Sn2S3Se in C2 was studied in r2SCAN meta-GGA, where its cell length a equals 11.61 Å, its cell length b equals 5.913 Å and its cell length c equals 6.003 Å.